Calculated properties

the aqueous cleavage of the Si-O bond of Si(CH3)(OH)2-OSiH3 (a cluster model of a low-k organosilicate) by HF2⁻, 4 further explicit waters, etchant at 1 mol/L, associative path | LC-ωPBE-D3(BJ)/SMD//B3LYP-D4 (remark: this method missed its lab check) | ΔG‡(25 °C, largest rise from reactants or any earlier minimum) 60.1 kJ mol⁻¹ | common logarithm of the transition-state theory (TST) rate per bond per second in 1 molar etchant at 25 °C 2.3
the reaction CH3OH* → CH3* + OH* on Si-terminated ZrSi2(021) (axes c < a < b) | rev-vdW-DF2 (remark: this method missed its lab check; a lower path, on which other bonds change too, may exist) | barrier height from the adsorbed reactant to the transition state 1.37 eV | apparent activation barrier, referenced to the gas-phase reactant 0.62 eV
reaction AlCpI2* → AlCpI* + I* on Al/Cu-terminated η2-CuAl(001) (axes b < c < a) | r2SCAN+rVV10//rev-vdW-DF2 (remark: this method puts whole depositions too far uphill; an adsorbate's ring lies on the surface, and has nearly left its metal; an adsorbate has partly split) | reaction energy relative to isolated adsorbed species, without coadsorbate interactions 0.35 eV
Cl-covered Ge(111), reaction P(SiH3)3(g) + Cl* → P(SiH3)2* + SiH3Cl(g) (exchange with a surface group; the two bonds swap partners) at a surface Ge atom, 1.25 nm² cell | rev-vdW-DF2//r2SCAN+rVV10 (remark: not checked against measurements) | ΔE$_{ads}$ before reaction (negative if bound) -0.31 eV | energy change on going from the separated reactants to the separated products -0.03 eV | pre-desorption reaction energy, from separated reactants to adsorbed products -0.24 eV | E$_{des}$ of the gaseous product 0.21 eV
monoclinic ZrO$_2$ [P2$_1$/c], Cl-Ge pair (ClO–GeZr), most stable configuration of each charge state | DD-r2SCAN (remark: not checked against measurements) | transition level (+1/-1) above E$_v$ 4.39 eV | shift per unit pressure of the (+1/-1) defect level measured from the valence band edge, E$_T$ − E$_V$ 8 meV/GPa | pressure coefficient of the depth of the (+1/-1) charge transition level below the conduction band edge -6 meV/GPa
Ru [Fm$\bar{3}$m], under equibiaxial tensile strain in the (110) plane, relaxed along the normal | RPBE | true stress averaged over the two in-plane directions at ε$_{biax}$ = 0.8% 4.84 GPa | true stress averaged over the two in-plane directions at ε$_{biax}$ = 2% 11.4 GPa
GaP (F-43m) with Sn on 3.12% of the Ga sites (7.7×10²⁰ cm⁻³), periodic array of neutral dopants, at the undoped r2SCAN lattice, no spin-orbit coupling | HSE06 on r2SCAN geometries (remark: not checked against measurements) | L-valley offset from the conduction band edge in the undoped material 0.240 eV | dopant-induced change in the L-valley offset from the conduction band edge 0.015 eV | Γ-valley energy relative to the conduction band minimum in the undoped host 0.508 eV | conduction valley shift (E$_Γ$ − E$_c$)_doped − (E$_Γ$ − E$_c$)_undoped 0.014 eV
bilayer of GaSe-type Ga2SSe (S-Ga-Ga-Se from the bottom) on HfS2 in AbC BaaB stacking, stacking written from the bottom layer up, anion sites capitalized, lattice mismatch fully accommodated by strain | DFT-LDA (remark: not checked against measurements) | energy relative to AbC AccA stacking 16.37 meV per unit cell | vdW gap d$_{vdW}$ (atomic plane to atomic plane) 2.985 Å | electrostatic potential difference (vacuum above minus vacuum below) 168.7 mV | rigid-layer shear (C) mode frequency 11.9 cm⁻¹ | interlayer breathing mode frequency in the rigid-layer approximation 28.2 cm⁻¹
Al(acac)I2 adsorbed on Al/Cu-terminated θ-CuAl2(101), acac: acetylacetonate | rev-vdW-DF2 (remark: some starts fell apart, so it may be short-lived) | ZPE change on adsorption -0.03 eV | adsorbate net charge from Bader charge analysis -1.36 e | work function shift on adsorption at 1 adsorbate per 1.88 nm² 0.04 eV | highest unscaled harmonic adsorbate frequency ω$_{max}$ 3055 cm⁻¹
bilayer of CdI$_2$-type ZnCl$_2$ on PtS$_2$ with parallel layers in AbC/AbC stacking, stacking written from the bottom layer up, anion sites capitalized, lattice mismatch fully accommodated by strain | HSE06 on r2SCAN+rVV10 geometries (remark: not checked against measurements) | energy of the top of the valence band measured from the vacuum level on the upper side, at 0.50 of the distance from Γ to K -6.874 eV | fraction of the VBM state localized on layer 1 from the bottom 98 % | fraction of the VBM state localized on layer 2 from the bottom 2 % | E$_{CBM}$ − E$_{vac}$(top) at 0.46 of the way from Γ to M -4.202 eV | CBM weight on layer 1 from the bottom 99 % | CBM weight on layer 2 from the bottom 1 %
ZnTe [F-43m], Ni on Zn's site, in its lowest form at each charge | HSE (remark: not checked against measurements) | P$_{min}$ (q = 0), lowest principal value of the elastic dipole tensor P$_{ij}$ (P > 0 for expansion) -2.0 eV | median of the three elastic dipole tensor eigenvalues for the defect with charge 0 (positive when the crystal tends to expand) -2.0 eV | largest principal value of the elastic dipole tensor in charge state 0 (positive for lattice expansion) 0.7 eV
bare rutile SnO2(110), ordered monolayer of the thiol C12H23F3S (R-SH → RS* + H*, R = 12,12,12-trifluorododecyl, H* on a surface anion), 2.33 molecules per nm², 1 per cell | BEEF-vdW on rev-vdW-DF2 geometries (remark: not checked against measurements; sensitive to the slab's thickness) | per-molecule reaction energy ΔE$_r$ (from the uncoated surface and gaseous reactant, ΔE$_r$ < 0 favorable) -2.41 eV
monoclinic HfO$_2$ [P2$_1$/c], Al-Al pair (AlHf–AlHf), spin magnetic moments of 1 and 0 μB in charge states -1 and -2, respectively, metastable in charge state -2 | HSE (remark: one charge is never the lowest (negative U); one vibration describes it poorly; from an extrapolated curve; such values missed their lab check) | dimensionless Huang–Rhys coupling constant S for the defect relaxing in charge state -1 from its charge -2 geometry 28
gaseous Rh(EtCp), name: (ethylcyclopentadienyl)rhodium | binary-encounter-Bethe (BEB) theory on G0W0 levels//ωB97X-D3(BJ) (remark: not checked against measurements) | maximum of the total ionization cross section σ$_{ion}$(E) for electron collisions 27.0 Å² | peak position of the electron-impact ionization cross section 70 eV
transition state of the gas-phase protolysis MoO2(acac)2 + HCOOH → MoO2(HCOO)(acac) + Hacac, singlet path; Hacac: acetylacetone (enol), acac: acetylacetonate | ωB97X-D3(BJ) | bond-forming H···O distance 1.19 Å | Mayer bond order (MBO) of the H–O bond being formed 0.53
the reaction Si3H8* → SiH3SiH2SiH2* + H* on Si-terminated tetragonal MoSi2(112) precovered with 5.6 I per nm², 1.24 nm² cell | RPBE//rev-vdW-DF2 (remark: the barrier may be far too high, as the path may not begin at the reactant's lowest pose; the surface itself rearranges; the layer rearranges into a higher form than its reference, and a lower one may exist; the search may have missed a lower arrangement of the layer; it binds differently on the clean surface) | transition-state energy relative to that on the clean surface, both referenced to the gas phase 1.74 eV